Calculated properties

When Cu$_4$Ag$_5$ (I4/mmm) is calculated with GGA-PBEsol, the density of states within about 0.2 eV of the Fermi level is 0.276 states/eV per atom.

We ran r2SCAN meta-GGA on RuRh$_4$Ni$_5$ (P3m1) and found that its density of states within about 0.2 eV of the Fermi level is 1.337 states/eV per atom, its spin polarisation near the Fermi level is -37.44 % and its largest spin moment on one atom is 0.994 μB.